DFT results

At the HSE06 (partly with r2SCAN force constants) + T-matrix and Boltzmann transport level, barium replacing silicon (BaSi) in zinc-blende SiC (charge state +2, 4 unpaired electrons, free-carrier scattering neglected) (remark: the same calculation in r2SCAN missed its lab check on dopants that give free carriers; the defect's scattering is probably a little low; leaves out scattering by the defect's spin or reorientation; may not be converged in the phonon mesh; rough, as it's largely extrapolated to long waves) shows a phonon heat conductivity for 1 × 10²¹ defects per cubic centimeter at 300 K of 46.5 W m-1 K-1.
At the r2SCAN + T-matrix and Boltzmann transport level, Nb on C's site in C (space group Fd-3m) (charge -1, 2 unpaired electrons, no free-carrier scattering, 1e20 defects/cm³) (remark: this method missed its lab check on dopants that give free carriers; leaves out scattering by the defect's spin or reorientation) shows a lattice thermal conductivity at 300 K with a boundary scattering length of 20 nm of 60.4 W m-1 K-1, a lattice thermal conductivity at 300 K with a boundary scattering length of 100 nm of 157 W m-1 K-1 and a lattice thermal conductivity at 300 K with a boundary scattering length of 1000 nm of 287 W m-1 K-1.
According to HSE06 (partly with r2SCAN force constants) + T-matrix and Boltzmann transport, K on In's site in bixbyite In2O3 (space group Ia-3) (S6-symmetric In site, charge -2, no free-carrier scattering, 1e20 defects/cm³) (remark: the same calculation in r2SCAN missed its lab check on dopants that give free carriers; the defect's scattering is probably a little low) has a κ$_{lat}$ at 300 K with the defect modeled as a pure force-constant perturbation of 10.5 W m-1 K-1.
At the PBEsol (partly with r2SCAN force constants) + T-matrix and Boltzmann transport level, iridium replacing aluminum (IrAl) in w-AlN (charge state +2, free-carrier scattering neglected, defect concentration 1 × 10²⁰ cm⁻³) (remark: the same calculation in r2SCAN missed its lab check on dopants that give free carriers; the defect's scattering is probably a little low; from a small supercell, whose images affect the defect strongly) shows a lattice thermal conductivity perpendicular to the c axis at 300 K of 88.1 W m-1 K-1 and a lattice thermal conductivity along the c axis at 300 K of 91.8 W m-1 K-1.
According to HSE06 (partly with r2SCAN force constants) + T-matrix and Boltzmann transport, iron at an interstitial site ($\mathrm{Fe_{i}}$) in alpha-Al$_{2}$O$_{3}$ (+2 charge state, 1 × 10²⁰ defects per cm³, excluding scattering by free carriers, isotropic average) (remark: the same calculation in r2SCAN missed its lab check on dopants that give free carriers; the defect's scattering is probably a little low) has a lattice thermal conductivity at 300 K with a boundary scattering length of 20 nm of 10.4 W m-1 K-1, a lattice thermal conductivity at 300 K with a boundary scattering length of 100 nm of 16.7 W m-1 K-1 and a lattice thermal conductivity at 300 K with a boundary scattering length of 1000 nm of 24.7 W m-1 K-1.
According to PBEsol (partly with r2SCAN force constants) + T-matrix and Boltzmann transport, scandium replacing silicon (ScSi) in β-Si$_{3}$N$_{4}$ (space group No. 176) (-1 charge state, 1 × 10²⁰ defects per cm³, excluding scattering by free carriers, isotropic average) (remark: the same calculation in r2SCAN missed its lab check on dopants that give free carriers; this method makes the pure crystal's conductivity far too high) has a lattice thermal conductivity at 300 K with defect scattering from the mass difference only of 143 W m-1 K-1.
At the HSE06 (partly with r2SCAN force constants) + T-matrix and Boltzmann transport level, sulfur replacing arsenic (SAs) in ZB GaAs (charge state +1, free-carrier scattering neglected, defect concentration 1 × 10²⁰ cm⁻³) (remark: the same calculation in r2SCAN missed its lab check on dopants that give free carriers; the defect's scattering is probably a little low) shows a κ$_{lat}$ at 300 K with the defect modeled as a pure force-constant perturbation of 41.1 W m-1 K-1.
According to HSE06 (partly with r2SCAN force constants) + T-matrix and Boltzmann transport, hafnium replacing gallium (HfGa) in β-Ga$_{2}$O$_{3}$ (space group No. 12) (q = +1 defects on Ga(oct) sites at 1E20/cm³, excl. free-carrier scattering, directional avg.) (remark: the same calculation in r2SCAN missed its lab check on dopants that give free carriers; the defect's scattering is probably a little low) has a lattice thermal conductivity at 300 K with a boundary scattering length of 20 nm of 5.01 W m-1 K-1, a lattice thermal conductivity at 300 K with a boundary scattering length of 100 nm of 7.49 W m-1 K-1 and a lattice thermal conductivity at 300 K with a boundary scattering length of 1000 nm of 10.8 W m-1 K-1.
At the PBEsol (partly with r2SCAN force constants) + T-matrix and Boltzmann transport level, rhenium replacing germanium (ReGe) in zinc-blende GeSi (ordered model, q = -1, n$_{def}$ = 1×10²⁰ cm⁻³, without phonon-carrier scattering) (remark: the same calculation in r2SCAN missed its lab check on dopants that give free carriers; the real, disordered material conducts heat much less well) shows a lattice thermal conductivity at 300 K with a boundary scattering length of 20 nm of 7.22 W m-1 K-1, a lattice thermal conductivity at 300 K with a boundary scattering length of 100 nm of 14.4 W m-1 K-1 and a lattice thermal conductivity at 300 K with a boundary scattering length of 1000 nm of 24.6 W m-1 K-1.
At the HSE06 (partly with r2SCAN force constants) + T-matrix and Boltzmann transport level, tungsten replacing indium (WIn) in ZnInGaO$_{4}$ (space group No. 160) (ordered structure, charge state +3, phonon-carrier scattering neglected, directionally averaged) (remark: the same calculation in r2SCAN missed its lab check on dopants that give free carriers; the defect's scattering is probably a little low; the change in the bonds probably reaches beyond the atoms calculated; the real, disordered material conducts heat much less well) shows a κ$_{ph}$ (T = 300 K, n$_{def}$ = 1 × 10¹⁷ cm⁻³) of 25.4 W m-1 K-1, a κ$_{L}$ at 300 K with 1 × 10¹⁸ defects/cm³ of 25.1 W m-1 K-1, a κ$_{L}$ at 300 K with 1 × 10¹⁹ defects/cm³ of 23.1 W m-1 K-1, a 300 K lattice thermal conductivity at a defect density of 1E20 cm-3 of 15.9 W m-1 K-1 and a phonon heat conductivity for 1 × 10²¹ defects per cubic centimeter at 300 K of 7.31 W m-1 K-1.
At the r2SCAN + T-matrix and Boltzmann transport level, carbon replacing magnesium (CMg) in B1 MgO (net charge -2, 2 unpaired e⁻, C relaxes off-site to a V-C_i-like complex, 1E20 defects/cc, no scattering by free electrons or holes) (remark: this method missed its lab check on dopants that give free carriers; leaves out scattering by the defect's spin or reorientation) shows a lattice thermal conductivity at 300 K with defect scattering from the mass difference only of 51.5 W m-1 K-1.
According to PBEsol (partly with r2SCAN force constants) + T-matrix and Boltzmann transport, molybdenum replacing gallium (MoGa) in hexagonal GaN (q = +1, S = 2/2, n$_{def}$ = 1×10²⁰ cm⁻³, without phonon–carrier scattering, orientational average) (remark: the same calculation in r2SCAN missed its lab check on dopants that give free carriers; the defect's scattering is probably a little low; leaves out scattering by the defect's spin or reorientation; from a small supercell, whose images affect the defect strongly) has a lattice thermal conductivity at 300 K with a boundary scattering length of 20 nm of 16.8 W m-1 K-1, a lattice thermal conductivity at 300 K with a boundary scattering length of 100 nm of 38.3 W m-1 K-1 and a lattice thermal conductivity at 300 K with a boundary scattering length of 1000 nm of 74.9 W m-1 K-1.
At the PBEsol (partly with r2SCAN force constants) + T-matrix and Boltzmann transport level, interstitial H in monoclinic HfO2 (space group P21/c) (charge -1, no free-carrier scattering, 1e20 defects/cm³, averaged over directions) (remark: the same calculation in r2SCAN missed its lab check on dopants that give free carriers; the defect's scattering is probably a little low; the host's anharmonic force constants fit less well than usual) shows a lattice thermal conductivity at 300 K with a boundary scattering length of 20 nm of 4.86 W m-1 K-1, a lattice thermal conductivity at 300 K with a boundary scattering length of 100 nm of 7.40 W m-1 K-1 and a lattice thermal conductivity at 300 K with a boundary scattering length of 1000 nm of 10.2 W m-1 K-1.
At the r2SCAN + T-matrix and Boltzmann transport level, indium replacing boron (InB) in zinc-blende BP (space group No. 216) (electrically neutral, 1x10^20 defects/cc) (remark: this method missed its lab check) shows a lattice thermal conductivity at 300 K with a boundary scattering length of 20 nm of 26.0 W m-1 K-1, a lattice thermal conductivity at 300 K with a boundary scattering length of 100 nm of 55.7 W m-1 K-1 and a lattice thermal conductivity at 300 K with a boundary scattering length of 1000 nm of 86.6 W m-1 K-1.
According to HSE06 (partly with r2SCAN force constants) + T-matrix and Boltzmann transport, carbon replacing boron (CB) in cubic BN (off-centre C configuration with q = -1, phonon–electron scattering omitted) (remark: the same calculation in r2SCAN missed its lab check on dopants that give free carriers; the defect's scattering is probably a little low) has a κ$_{ph}$ (T = 300 K, n$_{def}$ = 1 × 10¹⁷ cm⁻³) of 904 W m-1 K-1, a κ$_{L}$ at 300 K with 1 × 10¹⁸ defects/cm³ of 893 W m-1 K-1, a κ$_{L}$ at 300 K with 1 × 10¹⁹ defects/cm³ of 808 W m-1 K-1, a 300 K lattice thermal conductivity at a defect density of 1E20 cm-3 of 500 W m-1 K-1 and a phonon heat conductivity for 1 × 10²¹ defects per cubic centimeter at 300 K of 224 W m-1 K-1.
At the HSE06 (partly with r2SCAN force constants) + T-matrix and Boltzmann transport level, H on P's site in zinc-blende GaP (space group F-43m) (charge +2, H relaxed off the site, no free-carrier scattering, 1e20 defects/cm³) (remark: the same calculation in r2SCAN missed its lab check on dopants that give free carriers; rough, as an atom is too loosely held to be harmonic) shows a lattice thermal conductivity at 300 K with defect scattering from the mass difference only of 98.9 W m-1 K-1.
According to PBEsol (partly with r2SCAN force constants) + T-matrix and Boltzmann transport, molybdenum replacing tin (MoSn) in rutile SnO$_{2}$ (charge state +2, free-carrier scattering neglected, directionally averaged) (remark: the same calculation in r2SCAN missed its lab check on dopants that give free carriers; the defect's scattering is probably a little low; the change in the bonds probably reaches beyond the atoms calculated) has a κ$_{ph}$ (T = 300 K, n$_{def}$ = 1 × 10¹⁷ cm⁻³) of 38.3 W m-1 K-1, a κ$_{L}$ at 300 K with 1 × 10¹⁸ defects/cm³ of 38.2 W m-1 K-1, a κ$_{L}$ at 300 K with 1 × 10¹⁹ defects/cm³ of 36.5 W m-1 K-1, a 300 K lattice thermal conductivity at a defect density of 1E20 cm-3 of 27.4 W m-1 K-1 and a phonon heat conductivity for 1 × 10²¹ defects per cubic centimeter at 300 K of 12.6 W m-1 K-1.
According to PBEsol (partly with r2SCAN force constants) + T-matrix and Boltzmann transport, oxygen at an interstitial site ($\mathrm{O_{i}}$) in ZB InP (electrically neutral, 1x10^20 defects/cc) (remark: the same calculation in r2SCAN missed its lab check; rough, as an atom is too loosely held to be harmonic) has a lattice thermal conductivity at 300 K with defect scattering from force-constant changes only (defect mass neglected) of 21.0 W m-1 K-1.
At the r2SCAN + T-matrix and Boltzmann transport level, germanium replacing gallium (GeGa) in GaSb-I (charge state +1, free-carrier scattering neglected, defect concentration 1 × 10²⁰ cm⁻³) (remark: this method missed its lab check on dopants that give free carriers; the defect's scattering is probably a little low; the change in the bonds probably reaches beyond the atoms calculated) shows a κ$_{lat}$ at 300 K with the defect modeled as a pure force-constant perturbation of 34.2 W m-1 K-1.